Calculated properties

## zinc-blende GaAs (F-43m), Os on Ga's site, net spin 1 μB at charge 0 and 2 μB at charge -1
DFT-r2SCAN results
remark: the spin is unsure; one charge would lose its carrier to a band; this method missed its lab check
transition level above valence band (0/-1): 1.06 eV
transition level below conduction band (0/-1): -0.11 eV

## monoclinic HfO₂ (P2₁/c, monoclinic), (Ti_Hf–Hᵢ) defect complex, total magnetic moment 0 μB for q = -1 and 1 μB for q = -2, metastable configuration at q = -1
DFT-HSE06 results
remark: one charge is never the lowest (negative U); the pair isn't bound at some charges
transition level above valence band (-1/-2): 3.92 eV
transition level below conduction band (-1/-2): 1.80 eV

## β-YF₃, Pᵢ
G₀W₀@r2SCAN + r2SCAN relaxation energies results
remark: a lower state may be missing; an unsure finite-size correction; the host's gap may be too narrow; not converged with the cell's size; not checked against measurements
transition level above valence band (+5/+3): 4.70 eV
transition level above valence band (+3/+1): 6.02 eV

## wurtzite BeO (P63mc), vacancy of Be, net spin 3 μB at charge +1 and 2 μB at charge 0
DFT-r2SCAN results
remark: this method missed its lab check
transition level above valence band (+1/0): 0.47 eV
transition level below conduction band (+1/0): 8.08 eV

## ordered Ga₀.₈₇₅Al₀.₁₂₅As (F4̄3m, cubic), Crᵢ, ordered alloy
DD-RSH-CAM results
remark: a lower state may be missing; spin-orbit coupling matters here, and is left out; less sure for a partly filled d or f shell; a charge may not be stable; this method missed its lab check
transition level above valence band (+2/+1): 0.14 eV
transition level below conduction band (+2/+1): 1.57 eV

## Al₇BN₈ (Cm, monoclinic), Re_B, ordered alloy
DD-RSH-CAM results
remark: spin-orbit coupling matters here, and is left out; less sure for a partly filled d or f shell; a charge may not be stable; the carriers may be the host's own
transition level above valence band (-2/-4): 5.82 eV
transition level below conduction band (-2/-4): 0.07 eV

## antimonselite (Sb₂Se₃), Bᵢ
G₀W₀@r2SCAN + r2SCAN+rVV10 relaxation energies results
remark: a lower state may be missing; not converged with the cell's size; not checked against measurements
transition level above valence band (+3/+1): 0.45 eV

## PbZrO3 (Pbam), Cd on Zr's site
DD-RSH-CAM results
transition level above valence band (0/-2): 0.94 eV
transition level below conduction band (0/-2): 3.48 eV

## HfSiO4 (I41/amd), F on O's site next to Ti on Hf's site, in its lowest form at each charge
DD-r2SCAN results
remark: not checked against measurements
transition level above valence band (+1/0): 3.79 eV
pressure coefficient of the transition level's height above the valence band (+1/0): 31 meV/GPa
pressure coefficient of the transition level's depth below the conduction band (+1/0): -6 meV/GPa

## α-quartz GeO₂, Pb_Ge
r2SCAN with HSE06 band edges + a polaron self-interaction correction results
remark: spin-orbit coupling matters here, and is left out; the host's gap may be too narrow
transition level above valence band (+1/0): 1.14 eV
transition level below conduction band (+1/0): 4.34 eV

## α-quartz SiO₂, (Ge_Si–V_O) defect complex, N↑ − N↓ equivalent to 0 μB at q = +2 and 1 μB at q = +1
DFT-r2SCAN results
remark: one charge is never the lowest (negative U); an unsure charge correction; this method missed its lab check
transition level above valence band (+2/+1): 1.31 eV
transition level below conduction band (+2/+1): 5.29 eV

## sapphire (Al₂O₃), (C_O–C_O) defect complex, global-minimum configuration found for each charge state
DD-r2SCAN results
remark: not checked against measurements
transition level above valence band (+2/+1): 4.61 eV
pressure coefficient of the transition level's height above the valence band (+2/+1): -8 meV/GPa
pressure coefficient of the transition level's depth below the conduction band (+2/+1): 58 meV/GPa